H-terminated Si(100)-(2×1) (one H per dimer atom), band of the symmetric C-H stretch of CH3 bonded to N (one mode per cell) at the reacting site after the step Si-H* + Hf(NEtMe)4 → Si-NEtMe* + HfH(NEtMe)3, 1.2 nm² cell by r2SCAN+rVV10 (remark: the product may have lower forms) => harmonic wavenumber 2952 cm-1, anharmonic wavenumber (Morse estimate) 2818 cm-1, harmonic wavenumber with D in place of H 2125 cm-1
Q³ α-cristobalite SiO2(101) surface (4.9 SiOH nm⁻²), band of the rock of SiH3 bonded to O (2 modes per cell) at the reacting site after the step Hf-O-H* + SiH3(NiPr2) → Hf-O-SiH3* + HNiPr2 (earlier: HfCl4 binds at O-H and loses Cl as HCl, then H2O replaces the grafted group's Cl with OH, releasing HCl (three times)), 1.6 nm² cell by r2SCAN+rVV10 (remark: such values missed their lab check in r2SCAN+rVV10; the product may have lower forms) => harmonic wavenumber (intensity-weighted mean) 738 cm-1, harmonic wavenumber with D in place of H 562 cm-1